Calculated properties

Formula	Space group	System	Functional	Remark	Result
Ga₅AlP₄As₂	Pmm2	-	DFT (PBEsol)	without LO-TO splitting	ω_max(Γ) 430 1/cm
BSiPN₄	R3	-	DFT (PBEsol)	without LO-TO splitting	ω_max(Γ) 1372 1/cm
NaCdSb	P63/mmc	-	DFT (PBEsol)	-	E_f -0.2 eV per atom
HgGa₄P₄Se	R3m	(0001) plane strained biaxially by -0.75%	PET-MAD-S 1.6 (machine-learned potential)	without LO-TO splitting	ω_max(Γ) 377 1/cm
PtZnAg₂	P-6m2	at the lattice parameters of PtAuAg₂	DFT (r2SCAN)	-	electron-phonon resistivity at 300 K 7 μΩ cm
Ti₃In	I4/mmm	-	DFT-LDA	without LO-TO splitting	ω_max(Γ) 268 1/cm
Sr2TeI2	P-3m1	-1% biaxial strain in the (0001) plane	vdW-DF-cx	-	calculated energy gap 2.9 eV
Si₅CGe₄	I-4m2	-	DFT (r2SCAN)	-	E_f 0.2 eV per atom
AuInSn	Ima2	-	vdW-DF-C09	without LO-TO splitting	ω_max(Γ) 157 1/cm
Zr₃Mo₂	R-3m	at the lattice parameters of Ti₃Mo₂	DFT (PBEsol)	doubtful	ħω_p,ab 6.009 eV
Ga₅Al₂SbAs₆	R3m	-	PET-OMAD-S+D3(BJ) (machine-learned potential)	-	compression modulus 68 GPa
Al₃P₂Bi	P-4m2	-	r²SCAN+D4	-	atomic volume 24 A^3/atom
Co₂Zn₂Si	P-3m1	at the lattice parameters of Co₂Al₂Si	hybrid DFT (HSE06)	-	near-Fermi-level density of states (DOS, window half-width ≈ 0.2 eV) 0.335 states/eV per atom
Ca2Ir2AlSi	P4mm	-	DFT (r2SCAN)	-	atomic volume 21 A^3/atom
Ag₂Cu₃Al₂	C2/m	-	r²SCAN-L	-	near-Fermi-level density of states (DOS, window half-width ≈ 0.2 eV) 0.258 states/eV per atom
Hf₃PtS₃Se₅	P3m1	(0001) biaxial strain, ε_∥ = +2%, ε_⊥ = 0	rVV10	-	strain energy E_s 9.083 meV/atom; average in-plane stress (tensile positive) 2.938 GPa
ScTlSSe	P-6m2	-	r²SCAN+rVV10	-	E_f -1.6 eV per atom
TiSi3C4	Pmm2	-0.5% biaxial strain in the (001) plane	GFN1-xTB (tight binding)	-	atomic volume 11 A^3/atom
Hf₄ZrS₉Te	P3m1	+1.5% [11-20] uniaxial strain	r²SCAN+D3(BJ)	without LO-TO splitting	ω_max(Γ) 346 1/cm
In₅GaSb₆	P31m	-	DFT (PBEsol)	-	lowest Γ-point phonon frequency excluding acoustic modes (imaginary reported as negative) 29.36 1/cm; directionally averaged lattice thermal conductivity κ_L at 300 K 8.023 W/mK; κ_lat ⊥ c at 300 K 7.824 W/mK; lattice thermal conductivity κ_L along c at 300 K 8.420 W/mK; direction-averaged lattice contribution to the thermal conductivity at 300 K with every element isotopically pure 8.057 W/mK
Bi₂LuO₄F	C2/m	-	r²SCAN+D3(BJ)-ATM	-	hole effective mass (harmonic mean over directions) 1.044 mₑ
Ba₃Fe₂PbO₉	P-3m1	-	DFT (r2SCAN)	not the ground state	E_f -2.1 eV per atom
AlIn₃GeO₈	Cm	-	MACE-MPA-0+D3(BJ) (machine-learned potential)	-	atomic volume 12 A^3/atom
SrRhNi	Imma	at the lattice parameters of CaRhNi	AM05	-	calculated energy gap 0.0 eV